Computed values

h-boron nitride, C–vacancy defect pair (CB–VB), at the measured lattice, charge -1, spin 1/2, about Cs symmetry, nucleus: B with 3 N at 1.38 to 1.47 Å, 2.86 Å from the atom with the most spin
functional: r2SCAN on HSE06 geometries
remark: in a test radical the isotropic part was over 25% off the all-electron value
isotropic ¹¹B hyperfine coupling constant: -11.8 MHz
¹¹B anisotropic hyperfine constant b (A∥ = a + 2b): 3.18 MHz